Simulation summary

Compound & Symmetry & System & Method & Remark & Maximum zone-center phonon frequency (no LO-TO splitting) [cm⁻¹] \\
\hline
MgO$_3$Zn$_2$ & #156 & -0.75% (0001) biaxial strain & PET-MAD-S 1.6 (machine-learned potential) & without LO-TO splitting & 609 \\